Calculated properties

When BaBiO3 (space group P-1, triclinic) is calculated with r2SCAN meta-GGA, the photon energy at which the absorption coefficient reaches 10 μm⁻¹ is 1.214 eV, the optical reflectance for 589 nm light is 9.067 %, the real refractive index (589 nm) is 1.595, the optical extinction coefficient at a wavelength of 589 nm is 0.531, the real refractive index (193 nm) is 2.189 and the optical extinction coefficient at a wavelength of 193 nm is 0.937.

We ran N12 on Cd substituting for Lu in M'-LuTaO4 (space group P2/c) (1 in 4) and found that its substitution energy is 8.36 eV.